Simulation summary

4H-SiC [P63mc], Cl on C's site next to a vacancy of C, on the hexagonal site of C and the hexagonal site of C, net spin 1 μB at charge 0 and 0 μB at charge -1 by HISS + one-dimensional multiphonon theory with HSE06 coupling (remark: such values missed their lab check badly, and real capture can be far faster) → direct multiphonon electron capture cross-section at 300 K, charge state 0 1.5e-14 cm²
amorphous InGaO_x (In/Ga = 2/1), O atom (bonded to 2 In and 1 Ga; 2.84 Å from the defect) at an O vacancy (charge +2; the missing O was bonded to 3 In and 1 Ga; nearest metals Ga at 2.1 Å, In at 2.4 Å, In at 2.6 Å, Ga at 3.2 Å and In at 3.3 Å) by r²SCAN (remark: not checked against measurements; a learned potential made the glass; without the cell's charged background, about 0.2 eV higher per unit of positive charge; with the core hole its sign may differ) → ΔEB(O 1s, initial state) with respect to the pristine-film O average 0.18 eV, O 1s binding energy shift in the initial-state approximation, relative to the same atom without the defect 0.12 eV
clean a-InGaZnO₄ slab, surface Zn atom (bonded to 4 O; 1.8 Å below the adsorbate-free surface's top heavy atom) beside reacted GaEt3 (split into C4H10Ga (on O) and C2H5 (on Ga)), areal coverage of 0.86 per square nanometer by PBEsol ΔSCF on r2SCAN+rVV10 geometries (remark: its lab check passed, but had no case like this; one small patch, and a learned potential made the glass; other products may be lower) → binding energy offset of the zinc 2p3/2 photoemission peak from the substrate's own peak 0.38 eV
reaction Cu(dmap)2* → Cu(CH3N(CH3)CH2CH(CH2)O)(dmap)* + H* on Al-terminated θ-CuAl2(001) precovered with 15.9 Al per nm², 1.83 nm² cell, dmap: 1-dimethylamino-2-propoxide by rev-vdW-DF2 (remark: this method missed its lab check on clean surfaces' barriers; an adsorbed state may be short-lived; the surface itself rearranges; only an estimate, as no saddle converged) → transition-state energy relative to the adsorbed reactant 2.10 eV
amorphous indium gallium zinc oxide with an atomic ratio of In:Ga:Zn = 2:2:1, O atom (bonded to 2 In, 1 Ga and 1 Zn at 1.84 to 2.44 Å), quenched, defect-free, sample ID 8 by r2SCAN with semicore states (remark: such values missed their lab check; a learned potential made the glass; the sign means little, as η is near 1) → C_Q(¹⁷O) -3.12 MHz
surface reaction N₂H₄(ads) → NH₂NH(ads) + H(ads) on Cp-covered Mo(110) (1.7 Cp nm⁻²), slab area 1.75 × 10⁻¹⁴ cm² per cell by optB88-vdW//rev-vdW-DF2 (remark: the same calculation in rev-vdW-DF2 missed its lab check on clean surfaces' barriers; any barrier to entering the layer is left out) → Ea,app (from the gas-phase reactant) -0.90 eV
gas-phase reaction [Al(SiMe3)3]2 → 2 Al(SiMe3)3 by a collision-limit estimate on PBE0-D3(BJ) (remark: not checked against measurements) → common logarithm of an upper bound on the high-pressure-limit rate constant in s⁻¹ at 200 °C 8.6, common logarithm of an upper bound on the high-pressure-limit rate constant in s⁻¹ at 300 °C 11.3
O vacancy in the interfacial region between Al₂O₃ and the Ga-terminated GaAs(001) substrate, 0.1 Å into the amorphous Al2O3 from interface 1, the upper cation-terminated (001) face of GaAs against Al2O3, total charge +1, reaction: H in the O vacancy → the vacancy + H on a nearby anion by r²SCAN (remark: one path at one site in one model; the products have a lower arrangement; not checked against measurements) → reverse reaction barrier 0.40 eV, reaction energy 1.02 eV
gaseous RuOI, name: iodooxoruthenium by r2SCAN-D4//ωB97X-D3(BJ) (remark: the doublet is spin-contaminated, so the true gap may differ much; a ground state's spin is unsure) → E_elec(S = 1/2) − E_elec(S = 3/2) 0.24 eV
hydroxylated m-ZrO₂(1̄11) surface (4.5 bridging OH/nm²), reaction O-H* + HfCl4 → O-HfCl3* + HCl at a full inhibitor layer of bis(dimethylamino)dimethylsilane (bound by SiMe2(NMe2)2 + H* → SiC4H12N* + C2H7N; 2.3 per nm²), 1.33 nm² supercell, gas pressure 10 Pa by transition-state theory on ωB97M-V//r2SCAN+rVV10 (remark: not checked against measurements; a higher saddle may lie on the way; from a constrained structure, not a true saddle; the reference layer relaxed to a lower form; the true top may be higher; with estimated vibrations) → activation energy for reaction out of the adsorbed state from the Arrhenius equation at 250 °C 2.63 eV, lg(k/s⁻¹) for the reaction starting from the adsorbed state, 250 °C -13.0, log10 of the fraction of impinging molecules that react at 250 °C -26.6
the gas-phase dissociative electron attachment e⁻ + GaMe2(NH2) → GaMe(NH2)⁻ + CH3 by r2SCAN-D4//ωB97X-D3(BJ) (remark: not checked against measurements) → thermochemical threshold at 0 K 1.95 eV
H-covered Si(001)-2×1, with its top layer of Ge, reaction H* + H* → H2(g) (recombinative desorption) with one atom from each of two neighbouring top atoms that aren't dimerised (GeH-H and GeH-H), 2.36 nm² cell by HSE06-D3(BJ)//r2SCAN+rVV10 with a ωB97M-V cluster correction (remark: not checked against measurements) → reaction energy to the separated products 0.01 eV, surface reaction energy excluding product desorption -0.04 eV, desorption energy of the gaseous product 0.05 eV